Computed values

r2SCAN+rVV10 with HSE06 band edges gives a sulfur-on-tellurium antisite defect (S_Te) in Cd3TeS2 (Fdd2, No. 43) (at the chemical potential limit most favorable to the defect) a formation energy ΔEf with the Fermi level at the center of the bandgap of -0.04 eV.
r2SCAN+rVV10 gives the (10-1) surface of Ba2GeTe2S2 (P2_1/m, No. 11) (outermost layer Ba, subsurface Te and 2 S) a shift of the outer Ba atoms toward the vacuum, relative to the slab midplane of -0.26 Å.
r2SCAN+rVV10 with HSE06 band edges gives an antimony vacancy (V_Sb) in AlSr3Sb3 (Cmce, No. 64) (Wyckoff position 16g (0.16, 0.21, 0.62)) (remark: further charges may be stable) an E(+2/+1) - E_VBM of 0.14 eV and an E_CBM - E(+2/+1) of 0.88 eV.
r²SCAN gives the (100) surface of Pd3Sn4 (C2/m) (ending in Sn over Pd) a WF of 4.36 eV.
r²SCAN predicts that the (100) surface of CuTh2P3O12 (C2/c, No. 15) (outermost layer a half layer of O, subsurface P) has a theoretical Eg,surf of 2.09 eV.
r²SCAN gives the (100) surface of InPdMg2 (P4/mmm, No. 123) (outermost layer a half layer of Mg, subsurface PdIn) an E_surf of 1.08 J m⁻².
r²SCAN gives the (101) surface of Ga2Pd5Y (I4/mmm, No. 139) (outermost layer a half layer of Pd, subsurface Pd and Ga) a WF of 4.38 eV.
r2SCAN with HSE06 band edges gives the calcium self-interstitial (Ca_i) in SnCaO3 (Pnma, No. 62) (at the chemical potential limit most favorable to the defect) (remark: further charges may be stable) a formation energy at the VBM for charge state +2 of -1.02 eV.
r²SCAN predicts that the (110) surface of Cu3Au-type Pt3V (outermost layer a half layer of VPt, subsurface 2 Pt) has a WF of 4.76 eV.
r²SCAN gives the (100) surface of Ba4Au3Si20 (Pm-3n) (ending in Ba3Au2Si4 over 2 Si and, on the other side, ending in 2 Si over 4 Si) a mean surface energy γ of 1.03 J m⁻² and a mean direction-averaged surface stress (tensile positive) of -0.3 N/m.
r²SCAN gives the (10-11) surface of Ni7Ca2 (R-3m, No. 166) (outermost layer Ca, subsurface Ni, Ca and Ni and, on the other side, outermost layer Ni, subsurface Ca) a mean surface energy γ of 1.55 J m⁻² and a mean direction-averaged surface stress (tensile positive) of 1.9 N/m.
HSE gives a substitutionally disordered alloy of AgGaS0.5Te1.5 (I-42d, No. 122) a theoretical Eg^SOC of 1.23 eV and a theoretical bowing constant of the band gap of 0.84 eV.
HSE gives the (001) surface of HgCu2SiTe2Se2 (C2, No. 5) (outermost layer a half layer of Hg, subsurface Te, from the bulk band edges) a CBM depth below vacuum of 4.17 eV.
r²SCAN predicts that the (22-1) surface of YAgC2O6 (C2/c, No. 15) (outermost layer O, subsurface O and 2 O, from the bulk band edges) has an ionization energy of 6.70 eV.
r²SCAN predicts that the (10-10) surface of TiHf2Ba3O9 (P-3m1, No. 164) (outermost layer a half layer of O, subsurface BaHfO, 2 O and BaHfO, from the bulk band edges) has a CBM depth below vacuum of 3.34 eV.
r2SCAN+rVV10 predicts that PdAgBr4 (C2/c, No. 15) has a bulk interlayer spacing of 5.79 Å and a d_min (interlayer, atom to atom) of 3.55 Å.